| Crystal | Case | Method | Remark | Result |
|---|---|---|---|---|
| breakdown of SiH3OH already adsorbed on molybdenum (111) into SiH3* and OH* | - | rev-vdW-DF2 | this method missed its lab check; it probably has a faster way to split; only an estimate, as no saddle converged | forward barrier Ea,fwd, referenced to the adsorbed reactant 0.13 eV; TS energy vs. gas-phase reactant -1.69 eV |
| dissociation of adsorbed cyclo[C(C(CH2)(CH3))CHCHC(CH3)CHCH] into cyclo[C(C(CH2)2)CHCHC(CH3)CHCH]* and H* on Ru(10-15) | - | RPBE//rev-vdW-DF2 | - | forward barrier Ea,fwd, referenced to the adsorbed reactant 0.77 eV; TS energy vs. gas-phase reactant -0.93 eV |
| reaction Cu(hfac)* → Cu* + hfac* on Cu(111) | hfac: hexafluoroacetylacetonate | r2SCAN+rVV10//rev-vdW-DF2 | the same calculation in rev-vdW-DF2 missed its lab check | forward barrier Ea,fwd, referenced to the adsorbed reactant 0.67 eV |
| CHCHC* → CHC* + CH* on Si-terminated PtSi(011) (lattice parameters b < a < c) | - | RPBE//rev-vdW-DF2 | - | forward barrier Ea,fwd, referenced to the adsorbed reactant 1.97 eV |
| bond scission of adsorbed SiCl(CH3)3 that gives Si(CH3)3* and Cl* on nickel (111) | - | RPBE//rev-vdW-DF2 | the reactant is unbound in this method, so this means little | forward barrier Ea,fwd, referenced to the adsorbed reactant 1.06 eV |
| SiHI2(a) → SiI2(a) + H(a) on the Si-terminated (10-12) face of NbSi2 | - | optB88-vdW//rev-vdW-DF2 | the same calculation in rev-vdW-DF2 missed its lab check | forward barrier Ea,fwd, referenced to the adsorbed reactant 0.27 eV |
| reaction SiH2N(C(CH3)(NCH(CH3)2))(CH(CH3)2)* → SiHN(C(CH3)(NCH(CH3)2))(CH(CH3)2)* + H* on Ni/Si-terminated NiSi(010) (axes b < a < c) | - | r2SCAN+rVV10//rev-vdW-DF2 | the same calculation in rev-vdW-DF2 missed its lab check | forward barrier Ea,fwd, referenced to the adsorbed reactant 0.44 eV |
| CH3C(CH2)NCCH2(a) → CH3C(CH)NCCH2(a) + H(a) on the Si-terminated (111) face of CoSi2 | - | r2SCAN+rVV10//rev-vdW-DF2 | the same calculation in rev-vdW-DF2 missed its lab check | forward barrier Ea,fwd, referenced to the adsorbed reactant 0.33 eV; TS energy vs. gas-phase reactant -2.41 eV |